DFT results

WC gives double perovskite Ba2ErSbO6 a net spin moment of 0.30 μB per atom.

MACE-MPA-0 (machine-learned potential) predicts that BNbO4 (F-43m) (remark: without LO-TO splitting) has an ω_max(Γ) of 1034 cm-1.

DFT-r2SCAN predicts that Zr2PtPd (Cmmm) (on the lattice of Ti2PtPd) has an EPC constant λ of 0.521 and an electron mean free path at 300 K of 6.371 nm.

DFT-r2SCAN predicts that ZrTaNb2Ge2 (P4mm) has an average DOS within approximately ±0.2 eV of the Fermi level of 0.381 states/eV per atom.

PET-OMat-S (machine-learned potential) gives In2Au4AsBi (Fmmm) (on the lattice of In2Au4SbBi) (remark: without LO-TO splitting) an ω_max(Γ) of 120 cm-1.

DFT-r2SCAN gives RhIn2 (I4/mcm) (remark: doubtful) an enthalpy of formation of -0.42 eV atom⁻¹.

DFT-PBEsol predicts that LaRu2Si2N (I4/mmm) has a lowest ω_opt(Γ) (< 0 if imaginary) of 80.93 cm-1.

DFT-HSE06 predicts that La2LuZr3Ga4 (C222) has an average DOS within approximately ±0.4 eV of the Fermi level of 0.803 states/eV per atom, a highest Gamma-point phonon wavenumber of the calculated cell of 217.9 cm-1 and an E_mix (ref. LaLu2Ga2 and LaZr2Ga2, both I4/mmm) of 19.28 meV/atom.

DFT-PBEsol predicts that ZrIrBi (F-43m) has a conduction-band effective mass of 0.08 m_0.

GAM predicts that Rb4SSe (P4/mmm) (+0.5% biaxial strain in the (001) plane) (remark: without LO-TO splitting) has an ω_max(Γ) of 147 cm-1.

GW (G₀W₀@HSE06) gives BaPdO3 (P6_3mc) a calculated E_gap of 3.89 eV.

SevenNet-l3i5 (machine-learned potential) predicts that WRuIr2 (Ama2) has a bulk modulus K of 349 GPa.

SevenNet-l3i5 (machine-learned potential) predicts that W3V (Cmmm) (remark: without LO-TO splitting) has an ω_max(Γ) of 268 cm-1.

MACE-MPA-0 (machine-learned potential) predicts that PdAu3 (I4/mmm) (remark: without LO-TO splitting) has an ω_max(Γ) of 153 cm-1.

PET-OMat-S (machine-learned potential) predicts that Ru2Rh2Co (Immm) has an enthalpy of formation of 0.08 eV atom⁻¹.

DFT-r2SCAN gives VNi6Bi (P4/mmm) (-3% biaxial strain in the (001) plane) an out-of-plane strain ε_⊥ for the (001) orientation of 3.588 %.